DFT results

| Crystal | Symmetry | Functional | Mass density [g cm⁻³] | Energy relative to the most stable decomposition products [meV per atom] | Cohesive energy [eV atom⁻¹] |
|---|---|---|---|---|---|
| RbAg3Te2 | C2/m | r2SCAN+rVV10 | 6.55 | -19 | 3.01 |